With r2SCAN+rVV10, we obtain for the band of the scissor of CH2 bonded to C and N (mixed with the antisymmetric deformation of CH3 bonded to C; 2 modes per cell) at the reacting site after the step O-H* + O-Hf(NEtMe)3* → (O)2Hf(NEtMe)2* + HNEtMe (earlier: Hf(NEtMe)4 binds at O-H and loses NEtMe as HNEtMe) on a-SiO2 (4.1 OH/nm²) (supercell cross-section 1.5 nm²) (remark: such values missed their lab check in r2SCAN+rVV10; one small patch, and a learned potential made the glass; the product may have lower forms) a lowest harmonic frequency in the band of 1468 cm-1 and a harmonic wave number of the uppermost mode in the band of 1473 cm-1.

With r2SCAN+rVV10, we obtain for the band of the symmetric C-H stretch of CH3 bonded to N (4 modes per cell) at the reacting site after the step Si-H* + HfCp(NMe2)3 → Si-Hf(C5H5)(NMe2)2* + HNMe2 on 2×1-reconstructed (100) face of silicon with one hydrogen atom chemisorbed on every dimer atom (supercell cross-section 1.2 nm²) (remark: the product may have lower forms) a lowest harmonic frequency in the band of 2919 cm-1, a harmonic wave number of the uppermost mode in the band of 2946 cm-1, a band position in the harmonic approximation with the electric vector perpendicular to the surface of 2943 cm-1 and a harmonic wavenumber for an electric field parallel to the surface of 2935 cm-1.